Calculated properties

HSE06 run on V_O + F near the interface of a-HfO2 on a-In3GaZn2O8, 6.4 angstroms inside the In3GaZn2O8 (amorphous) from interface 1 (remark: one site in one model; a lower structure may be missing; not checked against measurements) finished: binding energy (positive if bound) relative to interstitial F 5.4 Å into the amorphous In3GaZn2O8 (Fermi level at the VBM of amorphous In3GaZn2O8) = -1.27 eV, binding energy (positive if bound) relative to interstitial F 5.4 Å into the amorphous In3GaZn2O8 (Fermi level at mid-gap of amorphous In3GaZn2O8) = 0.99 eV, binding energy (positive if bound) relative to interstitial F 5.4 Å into the amorphous In3GaZn2O8 (Fermi level at the CBM of amorphous In3GaZn2O8) = 1.52 eV